Calculated properties

r2SCAN run on Ba2Br6KNa in R3 (remark: without LO-TO splitting) finished: highest Γ-point phonon frequency = 135 1/cm